First-principles data

1. BiSb3P4S4 (P1): r2SCAN+D3(BJ) lattice constant a 6.002 Å, lattice constant b 7.486 Å, lattice constant c 8.055 Å, density 4.317 g/cm³, mean distance to the nearest neighbour 2.263 Å
2. Ni2AuAl (#123): GGA-PBEsol lowest optical phonon at the zone centre (negative if imaginary) 126.4 cm⁻¹, resistivity from phonons at 300 K (in the basal plane) 23.85 μΩ cm, resistivity from phonons at 300 K (along c) 17.02 μΩ cm, electron-phonon coupling constant λ 0.124, electrons' mean free path at 300 K 14.35 nm
3. ZrTiNbN3 (Imm2): DFT-LDA (remark: doubtful: it includes the strain energy of another functional's geometry) formation energy -1.91 eV per atom
4. Cs2Ni2CoS4 (#69): MACE-MPA-0 (machine-learned potential) (remark: doubtful: it relaxed to a cell whose proportions differ from the given one's by over 8%) elastic Debye temperature 184.2 K
5. CaScAg2Pb2 (#164): r2SCAN+rVV10 volume 23.9 Å³ per atom
6. ordered In0.25Ga0.75As (#215): r²SCAN lowest optical phonon at the zone centre (negative if imaginary) 62.55 cm⁻¹, mean lattice thermal conductivity at 300 K 24.18 W/(m K), mean lattice thermal conductivity at 300 K with a single isotope of each element 24.42 W/(m K)
7. HfSnO4 (P21/m): GGA-PBEsol mean distance from the Sn site to its 5 nearest neighbours 2.013 Å
8. In5Ga2P3As4 (#160): r²SCAN volume 25.7 Å³ per atom
9. Zn2HgSeTe2 (Cm): MACE-MPA-0 (machine-learned potential) lowest optical phonon at the zone centre (negative if imaginary) 35.79 cm⁻¹
10. Pt3Au2 (R-3m): HSE lowest optical phonon at the zone centre (negative if imaginary) 31.26 cm⁻¹
11. PtZnAg2 (#99), on the lattice of PtAuAg2: r²SCAN resistivity at 300 K 5.2 μΩ cm
12. ordered AlP0.8Sb0.2 (#160), +0.5% biaxial strain in the (0001) plane: HSEsol calculated smallest direct gap 1.333 eV
13. HfPtPdAg (#119): r²SCAN volume 16.5 Å³ per atom
14. BaCdS2O8 (#148): GGA-PBEsol volume 13.4 Å³ per atom
15. ordered Ge0.5Si0.5C (#187): PET-OMAD-S+D3(BJ) (machine-learned potential) mean lattice thermal conductivity at 300 K 40.16 W/(m K), lattice thermal conductivity across the c axis at 300 K 58.63 W/(m K), lattice thermal conductivity along the c axis at 300 K 3.230 W/(m K), mean lattice thermal conductivity at 300 K with a single isotope of each element 42.68 W/(m K)
16. Ru5Pt3 (Amm2): GGA-PBEsol lowest optical phonon at the zone centre (negative if imaginary) 87.12 cm⁻¹, electron-phonon coupling constant λ 0.569, electrons' mean free path at 300 K 3.353 nm